First-principles data

| Crystal | Space group | System | Theory | Remark | Result |
|---|---|---|---|---|---|
| YNi2Si2 | I4/mmm, no. 139 | at the r2SCAN equilibrium geometry | PBEsol + Boltzmann transport with a constant mean free path | the same calculation in r2SCAN missed its lab check; the mean Hall coefficient's sign depends on the scattering that is assumed | ordinary Hall coefficient for B ∥ a and ωcτ ≪ 1 at 295 K (RH < 0 for electrons) 0.507 ×10⁻¹⁰ m³/C; 295 K low-field ordinary Hall coefficient (B along c, electrons negative, holes positive) -1.09 ×10⁻¹⁰ m³/C; ordinary Hall effect (OHE) coefficient averaged over orientations at 295 K (weak field, negative for electrons) -0.024 ×10⁻¹⁰ m³/C |
| YPdZn | P-62m, no. 189 | at the r2SCAN equilibrium geometry | PBEsol + Boltzmann transport with a constant mean free path | the same calculation in r2SCAN missed its lab check; a component's sign depends on the scattering that is assumed; so anisotropic that a polycrystal's value can lie far from the mean | ordinary Hall coefficient for B ∥ a and ωcτ ≪ 1 at 295 K (RH < 0 for electrons) -2.19 ×10⁻¹⁰ m³/C; 295 K low-field ordinary Hall coefficient (B along c, electrons negative, holes positive) 1.04 ×10⁻¹⁰ m³/C; ordinary Hall effect (OHE) coefficient averaged over orientations at 295 K (weak field, negative for electrons) -1.12 ×10⁻¹⁰ m³/C |
| fluorite-type PtGa2 | - | at the r2SCAN equilibrium geometry | LAK + Boltzmann transport with a constant mean free path | the same calculation in r2SCAN missed its lab check | ordinary Hall coefficient for ωcτ ≪ 1 at 295 K (RH < 0 for electrons) 0.537 ×10⁻¹⁰ m³/C |
| In3Te4 | R-3m, no. 166 | at the r2SCAN equilibrium geometry | r2SCAN + Boltzmann transport with a constant mean free path | this method missed its lab check; without dispersion, so weakly bound layers or chains may lie too far apart; so anisotropic that a polycrystal's value can lie far from the mean | ordinary Hall coefficient for B ∥ a and ωcτ ≪ 1 at 295 K (RH < 0 for electrons) -31.2 ×10⁻¹⁰ m³/C; 295 K low-field ordinary Hall coefficient (B along c, electrons negative, holes positive) -14.6 ×10⁻¹⁰ m³/C; ordinary Hall effect (OHE) coefficient averaged over orientations at 295 K (weak field, negative for electrons) -25.7 ×10⁻¹⁰ m³/C |